Computed values

compound & symmetry & system & functional & remark & result \\
\hline
monoclinic S2 Se2 Sn1 Zr1 & Cm, monoclinic & neutral S self-interstitial (S_i), relative to the pure elements, supercell of 24 atoms & LAK & doubtful: it includes the strain energy of another functional's geometry & formation energy 0.7 eV \\
cubic Cu7 Si1 & Fm-3m, cubic & - & DFT-r2SCAN & - & lattice constant a 7.167 Å \\
cubic Co3 Rh1 & Pm-3m, cubic & - & DFT-r2SCAN & - & theoretical band gap 0.0 eV \\
trigonal Al3 Fe1 La3 Si2 & P31m, trigonal & Ge on the Si site (Ge_Si), 1-in-6 replacement & PBEsol+DMFT & - & largest lasting moment of a d shell in the paramagnet 0.876 μB; largest instantaneous moment of a d shell 1.980 μB \\
cubic Pd1 Se2 & Pa-3, cubic & (010) face, 12.0 Å thin film & PET-OMat-S (machine-learned potential) & - & surface energy 0.2 J/m² \\
BC8 Si & - & substitutional Pb impurity (Pb_Si), 1-in-64 replacement & mBEEF & - & theoretical gap between filled and empty levels 0.000 eV \\
monoclinic ordered Hf0.5Ti0.5Ge2 & C2/m, monoclinic & (110) face, 5.9 Å thin film & DFT-HSE06 & - & theoretical band gap 0.0 eV \\
triclinic Fe1 Nb1 S6 Ta1 & P1, triclinic & - & HSE06+D3 & - & volume 18 Å³ per atom \\
Mg2LaInSi & I4mm & (100) surface, 8.8 Å film & DFT-HSE06 & - & work function 3.6 eV \\
TaMo3ReS10 & - & In substituting for Mo (site 3 of 3) in a sheet, 1 in 6 & TASK & doubtful & net spin moment of the cell 0.333 μB; largest spin moment on one atom 0.253 μB \\
Heusler-type Mn3Si & - & Ir on the Mn site (Ir_Mn) (next to 8 Mn), 16.7% Ir doping & WC & - & density of states within about 0.4 eV of the Fermi level 0.802 states/eV per atom; spin polarisation near the Fermi level -2.75 %; net spin moment of the cell 7.535 μB; largest spin moment on one atom 1.821 μB \\
tetragonal Al4 As2 P1 Sb1 & I-42m, tetragonal & (100) face, 5.7 Å thin film & PBEsol+D3(BJ) & - & electron affinity 5.1 eV \\
triclinic As1 Pd3 & P1, triclinic & neutral As vacancy (V_As), cell size N_atoms = 32 & r2SCAN+rVV10 & - & density of states within about 0.4 eV of the Fermi level 0.498 states/eV per atom \\
orthorhombic F2 N1 P1 & Cmc21, orthorhombic & - & rVV10 & - & theoretical widest gap near the Fermi level 5.402 eV; theoretical gap between filled and empty levels 5.402 eV \\
AgCo4MnTe8 & F-43m & - & sX-LDA & - & magnetic moment 0.4 μB per atom \\
tetragonal Mg2 Si1 & P4/nmm, tetragonal & neutral interstitial O (O_i), cell size N_atoms = 24 & vdW-DF & - & density of states within about 0.4 eV of the Fermi level 0.219 states/eV per atom \\
orthorhombic Mo10 Ta2 Ti3 W1 & Pmmm, orthorhombic & - & rev-vdW-DF2 & - & density of states within about 0.4 eV of the Fermi level 0.832 states/eV per atom \\
monoclinic Cu2 Na2 P1 Rb2 Sb1 & Pm, monoclinic & - & MACE-MPA-0 (machine-learned potential) & doubtful & volume 27 Å³ per atom \\
orthorhombic Cd5 Hg3 Se2 Te6 & Pmm2, orthorhombic & Br on the Te site (Br_Te) (site 2 of 4), 1-in-12 replacement & DFT-PBEsol & doubtful & substitution energy -0.2 eV \\
monoclinic Pt1 Se3 Ta2 Te3 & Cm, monoclinic & - & DFT-HSE06 & doubtful: it includes the strain energy of another functional's geometry & formation energy -0.6 eV per atom \\
cubic Ag1 Cu4 Sn1 & F-43m, cubic & neutral Ag-on-Cu antisite defect (Ag_Cu), relative to the pure elements, supercell of 24 atoms & PET-MAD-S 1.6 (machine-learned potential) & - & formation energy 0.5 eV \\
orthorhombic Cd3 Pb1 Se2 Te2 & Amm2, orthorhombic & - & DFT-PBEsol & doubtful & mean electronic relative permittivity 10.28; long-wavelength refractive index (mean over directions) 3.207 \\
orthorhombic Mg2 Pd1 Y1 & Cmcm, orthorhombic & (001) face, 4.1 Å thin film & DFT-PBEsol & - & work function 3.1 eV \\
monoclinic Ca1 Ge1 O3 & C2/c, monoclinic & (001) face, 10.7 Å thin film & SevenNet-0 (machine-learned potential) & - & surface energy 0.7 J/m² \\
tetragonal Al3 Mn2 Ni1 & P4/mmm, tetragonal & - & DFT (LDA) & - & density of states within about 0.2 eV of the Fermi level 0.569 states/eV per atom; spin polarisation near the Fermi level -22.51 %; largest spin moment on one atom 2.253 μB \\
monoclinic Ge3 Si1 Sn3 & Cm, monoclinic & neutral Sn vacancy (V_Sn) (site 4 of 6), cell size N_atoms = 42 & DFT-r2SCAN & doubtful & density of states within about 0.4 eV of the Fermi level 0.165 states/eV per atom \\
MoCoRhCu & I-4m2 & - & DFT-r2SCAN & - & density of states within about 0.4 eV of the Fermi level 0.661 states/eV per atom; shear modulus (Hill average) 99.86 GPa; Young's modulus (Hill average) 265.5 GPa; energy of mixing from MoRh2Cu and MoCo2Cu in the I4/mmm structure 20.45 meV/atom; Poisson's ratio (Hill average) 0.329; longitudinal speed of sound in a polycrystal 6.103 km/s \\
tetragonal Ni2 Pd1 Sc3 & P4/mmm, tetragonal & Fe on the Ni site (Fe_Ni), 1-in-8 replacement & DFT-PBEsol & - & density of states within about 0.4 eV of the Fermi level 0.673 states/eV per atom \\
tetragonal Fe2 Ni1 W1 & I-4m2, tetragonal & (100) face, 3.6 Å thin film & DFT-PBEsol & - & density of states within about 0.2 eV of the Fermi level 1.565 states/eV per atom; spin polarisation near the Fermi level -24.45 %; largest spin moment on one atom 2.340 μB \\
monoclinic C1 Co1 Fe2 Ga1 & P2/m, monoclinic & B on the C site (B_C), 1-in-6 replacement & DFT-HSE06 & - & density of states within about 0.4 eV of the Fermi level 0.260 states/eV per atom; spin polarisation near the Fermi level 6.42 %; net spin moment of the cell 39.15 μB; largest spin moment on one atom 2.792 μB \\
cubic Pd1 Pt1 Zr6 & Pm-3, cubic & Na on the Zr site (Na_Zr), 1-in-24 replacement & DFT-HSE06 & - & density of states within about 0.4 eV of the Fermi level 0.820 states/eV per atom \\
triclinic Al1 As2 Ga1 In1 Sb1 & P1, triclinic & - & PET-OMAD-S (machine-learned potential) & - & longitudinal speed of sound in a polycrystal 4.290 km/s; transverse speed of sound in a polycrystal 2.372 km/s; elastic Debye temperature 264.2 K \\